r2SCAN (our DFT code, on VASP's structure, k points: 4) predicts that the Al_Si defect coordinated to 1 Ge and 3 Si at site 1 in plane 5 of Si0.5Ge0.5/a-Ti0.33(Si,Ge)0.67 junction sample 4 has an E_seg relative to the bulk of -0.201 eV and a change in electron Schottky barrier height of 0.863 eV.

PET-MAD (a learned potential) gives W Σ13(510) GB + S_W (open site) a grain boundary segregation energy per defect of -1.89 eV and an excess volume per unit grain boundary area of 0.951 Å.

a tunnelling model on HSE06+SOC gives substitutional B on Si site 1 of plane 3, with 4 Si nearest neighbors, in wide sample 1 of an amorphous Ti0.50Si0.50 contact to Si a decimal logarithm of the specific contact resistivity in ohm cm² of -8.39.

DFT-r2SCAN gives a Σ7(123) grain boundary in Mo with its tight atom taken out, in a 2-fold cell a grain boundary segregation energy per defect of -1.54 eV, a grain boundary energy per unit area of 2.66 J m⁻², an excess volume per unit grain boundary area of 0.358 Å and a RA of 0.9323 fΩ m².

r2SCAN (VASP, relaxed, k points: 4) gives the Ga_Ge substitutional defect with 2 Ti, 1 Ge and 2 Si nearest neighbors at site 4 in plane 1 of Si0.5Ge0.5/a-Ti0.33(Si,Ge)0.67 interface sample 4 an E_seg relative to the bulk of -0.318 eV, a change in electron Schottky barrier height of 0.103 eV and a volume expansion caused by the dopant of 0.207 Å3.

PET-MAD (a learned potential) predicts that a Σ = 9 (221) coincidence site lattice boundary in pure rhodium has a grain boundary energy per unit area of 1.13 J m⁻² and an excess volume per unit grain boundary area of 0.249 Å.

HSE06 (VASP, on relaxed structures) predicts that P hopping along O-Si⁴⁺-O at a Si(001)/SiO2 interface, model A (around 21: Si-O-Si 144° and 139°) has a reaction energy of the hop of 0.845 eV and a migration energy barrier of 0.845 eV.

BEEF-vdW (Quantum ESPRESSO) gives oxygen on a monolayer of Ir on Au(111) an O adsorption energy at 1/4 ML coverage of -3.08 eV, a differential O adsorption energy from 1/4 to 1/2 ML of -1.96 eV, an oxygen adsorption energy for the coverage step from 1/2 to 1 ML of -1.60 eV, a work function shift at 1/4 ML coverage of -0.29 eV and a wavenumber of the perpendicular mode of adsorbed O at 1/4 ML of 284 cm-1.

DFT-r2SCAN predicts that the Σ17(530) boundary in tungsten (second structure) decorated with one boron atom in cavity 1 and one carbon atom in cavity 2 has a grain boundary segregation energy per defect of -3.72 eV, a grain boundary energy per unit area of -1.21 J m⁻², an excess volume per unit grain boundary area of 0.488 Å and a RA of 1.292 fΩ m².

a tunnelling model on HSE06+SOC gives In-doped a-Co0.50Si0.50/Si contact sample 1 (dopant on Si site 2, layer 1, coordination: 3 Co + 4 Si) a decimal logarithm of the specific contact resistivity in ohm cm² of -9.02.

PET-MAD (a learned potential) gives a Σ5 (310) boundary in cobalt a grain boundary energy per unit area of 1.45 J m⁻² and an excess volume per unit grain boundary area of 0.220 Å.

r2SCAN (our DFT code) gives oxygen adsorbed on a single atomic layer of nickel over copper on cobalt (0001) subjected to +3.6% strain (remark: may be unconverged) a work function shift at 1/4 ML coverage of 0.71 eV.

r2SCAN (VASP, unrelaxed, k points: 4, spin orbit: False) predicts that the antimony impurity in a cavity of the amorphous Ti0.50Ge0.50 overlayer at its contact with the germanium substrate (site 1, neighbouring 3 Ti and 5 Ge, sample 1) has an E_seg relative to the bulk of 0.75 eV and a change in electron Schottky barrier height of -0.0652 eV.

PET-MAD (a learned potential) predicts that oxygen on a monolayer of Pt on Cu on Pt(111) at -2.7% strain has an O adsorption energy at 1/4 ML coverage of -1.60 eV, a differential O adsorption energy from 1/4 to 1/2 ML of -0.778 eV, an oxygen adsorption energy for the coverage step from 1/2 to 1 ML of 0.354 eV and a wavenumber of the perpendicular mode of adsorbed O at 1/4 ML of 477 cm-1.

kinetic Monte Carlo on PET-MAD (a learned potential) predicts that the oxygen adlayer formed by exposing Ir(111) to 3 langmuirs of O2 at 400 K has an oxygen coverage θO of 0.51 ML.

LDA (SIESTA, on a learned potential's structure, single-ζ) predicts that a Σ3(112) Mo GB with S inserted in cavity 2 has a RA of 1.237 fΩ m².

r2SCAN (VASP, on a learned potential's structure) predicts that O migration along Si²⁺–NH–Si⁴⁺ (NH substituting for O) at the Si(001)/SiO2 interface under +3.0% strain (model B, across 22, ∠Si–O–Si = 151°) has an E_f (relative to the atom in c-Si) of 2.28 eV and a migration energy barrier of 1.78 eV.

r2SCAN (VASP, relaxed) gives Se for Si in plane 3 (site 1, with 1 Ge and 3 Si as neighbours) at a contact of amorphous Ti0.50(Si,Ge)0.50 on Si0.5Ge0.5, wide sample 3 an E_seg relative to the bulk of -1.27 eV, a change in electron Schottky barrier height of -0.208 eV and a volume expansion caused by the dopant of 2.36 Å3.

PET-MAD (a learned potential) predicts that the Ru (10-13) GB (form II) with O_Ru at the tight site has a grain boundary segregation energy per defect of -1.11 eV, a grain boundary energy per unit area of 0.117 J m⁻² and an excess volume per unit grain boundary area of 0.485 Å.

PET-MAD (a learned potential, unrelaxed) predicts that an amorphous Ti0.62Si0.38 contact on Si (sample 1) with S in place of the Si atom at site 7 in the film (adjacent to 7 Ti and 2 Si) has an E_seg relative to the bulk of -1.01 eV.

PET-MAD (a learned potential) predicts that O* on the Ag(111)-supported Pd monolayer with -3% applied strain has an O adsorption energy at 1/4 ML coverage of -2.20 eV, a differential O adsorption energy from 1/4 to 1/2 ML of -1.48 eV, an oxygen adsorption energy for the coverage step from 1/2 to 1 ML of -0.124 eV and a wavenumber of the perpendicular mode of adsorbed O at 1/4 ML of 429 cm-1.

PET-MAD (a learned potential) predicts that Be migration along O-Si⁴⁺-O at the Si(110)/SiO2 interface (model H, around site 10, Si-O-Si angles 122° and 120°) has a reaction energy of the hop of -0.188 eV and a migration energy barrier of 0.973 eV.

PET-MAD (a learned potential) predicts that a Σ3 twist (110) grain boundary in Mo with O in hole 1 and S for its tight atom, in a 2-fold cell has a grain boundary segregation energy per defect of -1.10 eV, a grain boundary energy per unit area of -0.18 J m⁻² and an excess volume per unit grain boundary area of 0.504 Å.

LDA (VASP, on a learned potential's structure) predicts that a (10-11) grain boundary in Ru with C in hole 3 and C for its tight atom has a grain boundary segregation energy per defect of -0.849 eV and a grain boundary energy per unit area of -1.45 J m⁻².